{"formula": "Sc6FeTe2", "sg": "P-62m, hexagonal", "xc": "r2SCAN", "average Sc 2p3/2 screening shift [eV]": -0.15}
{"formula": "Sc6CoTe2", "sg": "P-62m, hexagonal", "xc": "r2SCAN", "average Sc 2p3/2 screening shift [eV]": -0.16}